Simulation summary

Crystal & Space group & Case & Theory & Remark & Result & expt. \\
\hline
SrSc4Si4 & Pmmn & - & DFT (r2SCAN) & - & density 3.25 g/cc; atomization energy per atom 4.78 eV/atom; density of states at the Fermi level 0.613 per eV per atom & - \\
TaRhSb & Pnma & - & DFT (PBEsol) & - & V/N 17.2 Å³ per atom & - \\
three-coordinate oxygen vacancy neighboring titanium and scandium in HfO2 at a relative chemical potential Δμ(O) of −3 eV & - & - & r2SCAN (Freysoldt) & Fermi level 2 eV below the conduction edge & energy of formation 1.85 eV & - \\
CaCo2Si2 & I4/mmm & - & DFT (r2SCAN) & - & ΔHf -0.55 eV/atom & - \\
LaPd3H & Pm-3m & (111) slab & r2SCAN+rVV10 & - & E_surf 0.57 J m⁻² & - \\
GaN: GaN with 1 C and 3 F added, in charge state −1, structure c772b6 & - & - & PBEsol & - & E − E_start -0.25 eV & - \\
CsN3 & C2/m & - & r2SCAN+rVV10 & - & density 3.64 g/cc; atomization energy per atom 4.04 eV/atom & CsN3 (I4/mcm): density 3.5 g/cm³ (approximate) \\
LaNi4Cu & P-6m2 & (10-10) slab & PET-MAD (on structures that it relaxed, not DFT) & - & Ea(N2(g) dissociative adsorption, MLIP//MLIP) 0.33 eV; ΔE‡(N2* dissociation, MLIP//MLIP) 2.00 eV & - \\